Hg2Zn2Ti9N8 (space group P-3m1) / DFT (r2SCAN) / magnetic moment 0.00 μB/atom
Li3Ag2AuGa4Al2O12 (space group No. 63) / DFT (r2SCAN) / shear modulus 68 GPa / Young's modulus 177 GPa
Fe6Sn23 (111) (space group No. 225) / DFT (r2SCAN) (remark: on (111), O next to Sn, H to Fe) / barrier to splitting adsorbed H2O in r2SCAN 1.11 eV / barrier to splitting gaseous H2O in r2SCAN 0.97 eV / energy of H2O's fragments side by side in r2SCAN 0.14 eV / transition-state energy for splitting H2O in r2SCAN 0.97 eV
Al7IrW12O48 (space group No. 1) / DFT (r2SCAN) / magnetic moment 0.00 μB/atom
Zr16Ge16Sb5As2Te9 (010) (space group No. 3), slab: large / RPBE / adsorption energy of H by RPBE -0.11 eV / adsorption energy of OH by RPBE 0.27 eV / adsorption energy of H less that of OH by RPBE -0.37 eV
Ba2RhO4 (001) (space group No. 139) / DFT (r2SCAN) / work function 2.60 eV
CuGaHfS4 (space group No. 91) / DFT (r2SCAN) / magnetic moment 0.00 μB/atom
Ba4Zr4Al14Te (space group No. 10) / DFT-PBEsol / shear modulus 27 GPa / Young's modulus 63 GPa